monoclinic NdSr3O4 in P2/c
functional: r2SCAN+rVV10
theoretical density: 5.91 g/cm^3
formation energy with respect to competing phases: 41 meV atom⁻¹
DOS(EF): 0.20 per eV per atom